First-principles data

We ran PBEsol on NiAl (R-3m) and found that its near-Fermi-level density of states (DOS, window half-width ≈ 0.4 eV) is 0.503 states/eV per atom. We ran optB88-vdW on Pt4Se5Te3 (P3m1) and found that its near-Fermi-level density of states (DOS, window half-width ≈ 0.4 eV) is 0.322 states/eV per atom. When a Zr-on-Pa substitution (Zr_Pa) in Pt3Pa (P63/mmc) (on 1 of 6 sublattice sites) is calculated with r2SCAN, the near-Fermi-level density of states (DOS, window half-width ≈ 0.4 eV) is 0.456 states/eV per atom. We ran r2SCAN on neutral interstitial H (H_i) in Ti2CN (Pmmn) (periodic cell with 32 atoms) and found that its near-Fermi-level density of states (DOS, window half-width ≈ 0.4 eV) is 0.290 states/eV per atom. We ran r2SCAN on a Re-on-Nb substitution (Re_Nb) (site 2 of 3) in Nb3W (Pmmm) (-0.8% biaxial strain in the (100) plane (cubic {110}), 1 in 24 substituted) and found that its near-Fermi-level density of states (DOS, window half-width ≈ 0.4 eV) is 0.890 states/eV per atom. We ran PBEsol on a S-on-P substitution (S_P) (next to 3 Ta and 3 W) in MoWTaP3 (P3m1) (on 1 of 12 sublattice sites) and found that its near-Fermi-level density of states (DOS, window half-width ≈ 0.4 eV) is 0.437 states/eV per atom. We ran PBEsol on an Ag-on-Ni substitution (Ag_Ni) in NiCo3Si8 (Pm-3m) (on 1 of 4 sublattice sites) and found that its near-Fermi-level density of states (DOS, window half-width ≈ 0.4 eV) is 0.281 states/eV per atom. We ran PBE on Ta2PdS6 (C2/m) and found that its near-Fermi-level density of states (DOS, window half-width ≈ 0.4 eV) is 0.134 states/eV per atom. When an As-on-Ge substitution (As_Ge) in SiGe (Iba2) (on 1 of 16 sublattice sites) is calculated with GFN1-xTB (tight binding), the near-Fermi-level density of states (DOS, window half-width ≈ 0.4 eV) is 0.203 states/eV per atom. We ran LDA on a neutral Si self-interstitial (Si_i) in Si3GeSn2 (P3m1) (periodic cell with 24 atoms) and found that its near-Fermi-level density of states (DOS, window half-width ≈ 0.4 eV) is 0.200 states/eV per atom. When a neutral vacant Si site (Va_Si) in FeB-type hafnium monosilicide (Pnma) (periodic cell with 32 atoms) is calculated with RPBE, the near-Fermi-level density of states (DOS, window half-width ≈ 0.4 eV) is 0.412 states/eV per atom. When rutile chromium dioxide (P42/mnm) is calculated with PBEsol, the near-Fermi-level density of states (DOS, window half-width ≈ 0.4 eV) is 0.345 states/eV per atom, the degree of spin polarisation around EF is 97.51 % and the largest local magnetic moment (spin contribution) is 2.064 μB. We ran PBE on a Te-on-As substitution (Te_As) (next to 4 B) in GaBAs2 (P3m1) (6.25% Te substitution) and found that its near-Fermi-level density of states (DOS, window half-width ≈ 0.4 eV) is 0.120 states/eV per atom. When GeSb2Te4 (R-3m) is calculated with r2SCAN, the near-Fermi-level density of states (DOS, window half-width ≈ 0.4 eV) is 0.428 states/eV per atom. When a C-on-B substitution (C_B) in cubic perovskite Rh3ScB (25% C substitution) is calculated with PBEsol, the near-Fermi-level density of states (DOS, window half-width ≈ 0.4 eV) is 0.471 states/eV per atom. When TaMoS4 (P-6m2) (under -1.2% of biaxial strain in the (0001) plane) is calculated with LDA, the near-Fermi-level density of states (DOS, window half-width ≈ 0.4 eV) is 0.336 states/eV per atom. We ran r2SCAN on a neutral Ta-on-Mo antisite (next to 8 Al, 3 Cu and 1 Mo) in TaMo2Cu2Al6 (Cm) (33-atom cell) and found that its near-Fermi-level density of states (DOS, window half-width ≈ 0.4 eV) is 0.412 states/eV per atom. We ran BLYP on NaNb2O5 (Cmmm) and found that its near-Fermi-level density of states (DOS, window half-width ≈ 0.4 eV) is 0.192 states/eV per atom. We ran PBE on Al6MoTi (P4/mmm) (at a (001) biaxial strain of -1.2%) and found that its near-Fermi-level density of states (DOS, window half-width ≈ 0.4 eV) is 0.333 states/eV per atom. When ZnCd (Pm-3m) is calculated with vdW-DF2, the near-Fermi-level density of states (DOS, window half-width ≈ 0.4 eV) is 0.341 states/eV per atom. When a neutral Ta-on-Al antisite defect (Ta_Al) in Al3Ta2Sc2 (Cmmm) (periodic cell with 28 atoms) is calculated with optB88-vdW, the near-Fermi-level density of states (DOS, window half-width ≈ 0.4 eV) is 0.665 states/eV per atom. When neutral interstitial O (O_i) in Al6Co5Ru (P4/mmm) (periodic cell with 24 atoms) is calculated with PBEsol, the near-Fermi-level density of states (DOS, window half-width ≈ 0.4 eV) is 0.485 states/eV per atom. We ran PBE on an Ag-on-Cu substitution (Ag_Cu) in copper cobalt sulfide (I41/amd) (on 1 of 4 sublattice sites) and found that its near-Fermi-level density of states (DOS, window half-width ≈ 0.4 eV) is 0.459 states/eV per atom. We ran LDA on a neutral Cu interstitial in Zr5CuSn3 (P63/mcm) (36-atom cell) and found that its near-Fermi-level density of states (DOS, window half-width ≈ 0.4 eV) is 0.714 states/eV per atom.